compound & symmetry & system & functional & remark & result & experiment \\
\hline
tetragonal Sn$_{4}$PdNiRu$_{2}$Ta$_{4}$ & I$\bar{4}$ & - & HSE12s & - & calculated energy band gap 0.73 eV & - \\
Mg2Ac2Ge2IBr & P2/m & - & B3PW91 & - & calculated energy band gap 1.80 eV & - \\
rhombohedral Ni$_{2}$BaSi & R$\bar{3}$m & (10$\bar{1}$0) surface plane, 11.6 Å thick film & MACE-MPA-0 (machine-learned potential) & - & surface energy 1.16 J/m2 & - \\
monoclinic K$_{2}$BF$_{6}$ & Cm & (010) surface plane, 7.8 Å thick film & r2SCAN+rVV10 & - & work function φ 7.59 eV & - \\
Sc6Ge2PS3 & P-1 & Se substituting for S (site 1 of 2), 1 in 9 & HISS & - & density of states within about 0.4 eV of the Fermi energy 0.166 states/eV per atom & - \\
orthorhombic RhNbP & Pnma & neutral oxygen interstitial defect, 24-atom host supercell & HSE06 & - & density of states within about 0.4 eV of the Fermi energy 0.394 states/eV per atom & - \\
GeO2 & - & (001) film, about 10 Å thick, with Te for the outermost O & HSE06 & - & calculated energy band gap 2.42 eV & - \\
InAl2NP2 & Imm2 & - & r2SCAN & - & atomic volume 18.3 Å³ per atom & - \\
PdAg4Zn5 & P4/mmm & (101) surface, 9.1 Å film & PBEsol & - & work function φ 4.14 eV & - \\
palmierite-type V$_{2}$Ba$_{3}$O$_{8}$ & - & platinum atom occupying a vanadium lattice site, substituted fraction x = 1/4 & r2SCAN+rVV10 & - & total spin moment per cell 1 μ_B; largest single-site spin moment (m$_{max}$) 0.331 μ_B & - \\
monoclinic HgZnCd$_{4}$S$_{6}$ & Cm & - & HSE06 & - & photon energy at which the absorption coefficient reaches 10 μm⁻¹ 3.130 eV; reflectivity at 589 nm 20.00 %; refractive index at 589 nm 2.577; optical extinction coefficient at a wavelength of 589 nm 0.300; refractive index at 193 nm 2.809; optical extinction coefficient at a wavelength of 193 nm 1.461 & - \\
tetragonal CuNi$_{2}$Ti & P4/mmm & (110) surface plane, 8.6 Å thick film & PBEsol & - & surface energy 1.86 J/m2 & - \\
ZrTa2 & Fd-3m & neutral Ta vacancy, 24-atom cell & r2SCAN & - & density of states within about 0.4 eV of the Fermi energy 1.335 states/eV per atom & - \\
rhombohedral InZnAuBa & R3m & - & r2SCAN & - & atomic volume 27.9 Å³ per atom & - \\
γ-MoC & - & lithium atom occupying a molybdenum lattice site, substituted fraction x = 1/18 & MACE-MPA-0 (machine-learned potential) & - & energy of substitution 2.33 eV & - \\
trigonal IrAg$_{2}$F$_{6}$ & P$\bar{3}$1m & lead atom occupying a silver lattice site, substituted fraction x = 1/6 & LDA & doubtful: it includes the strain energy of another functional's geometry & energy of substitution -3.21 eV & - \\
LaZn5Ga2 & Immm & (100) surface, 10.1 Å film & r2SCAN & doubtful & density of states within about 0.2 eV of the Fermi energy 0.401 states/eV per atom & - \\
cubic V$_{2}$ZrO$_{7}$ & Pa$\bar{3}$ & iridium atom occupying a vanadium lattice site, substituted fraction x = 1/8 & EV93 & - & calculated max. energy gap near E$_{F}$ 0.934 eV; calculated HOMO-LUMO energy gap ΔE$_{HL}$ 0.654 eV & undoped V2ZrO7 (Pa-3): optical gap = 2.05 eV (ceramic, 298 K, UV-vis absorption) \\
cubic Ga$_{7}$Ag & Fm$\bar{3}$m & germanium atom occupying a gallium lattice site (next to 12 Ga), substituted fraction x = 1/28 & HSE06 & doubtful & density of states within about 0.4 eV of the Fermi energy 0.375 states/eV per atom & - \\
rhombohedral YMg$_{5}$ & R32 & neutral magnesium vacancy (next to 9 Mg and 3 Y), 24-atom host supercell & PBEsol & - & density of states within about 0.4 eV of the Fermi energy 0.721 states/eV per atom & - \\
monoclinic In$_{3}$Y$_{5}$ & C2/c & hafnium atom occupying an yttrium lattice site (6-fold site), substituted fraction x = 1/20 & r2SCAN & - & unit cell dimension a 13.61 Å; unit-cell edge length b 12.20 Å; length of lattice vector c 6.021 Å; average nearest-neighbor distance at the 6-coordinate dopant site 3.038 Å; volumetric strain based on volume per atom -1.350 % & - \\
rhombohedral GdBaO$_{2}$ & R$\bar{3}$m & (11$\bar{2}$0) surface plane, 3.5 Å thick film & PBEsol & - & density of states within about 0.2 eV of the Fermi energy 0.589 states/eV per atom; DOS spin polarization near E$_{F}$ 15.45 %; largest single-site spin moment (m$_{max}$) 6.794 μ_B & - \\
trigonal InPdCa & P31m & - & LDA & - & density of states within about 0.4 eV of the Fermi energy 0.504 states/eV per atom & - \\
rhombohedral AgCo$_{7}$Ta$_{4}$ & R$\bar{3}$m & neutral tantalum vacancy (next to 3 Ag, 9 Co and 4 Ta), 36-atom supercell, elemental reference states & r2SCAN+rVV10 & doubtful: it includes the strain energy of another functional's geometry & E$_{f}$ 2.31 eV & - \\